tetragonal In2Al3Sb5 (100) in I-4m2 (6.7 Å thick) was studied in AM05 (remark: doubtful: it includes the strain energy of another functional's geometry), where its surface energy equals 0.55 J/m2.